DFT (PBEsol) gives PtPd2Zn6 (C2/m, no. 12) a mean distance from the Zn site to its 12 nearest neighbours of 2.701 Å.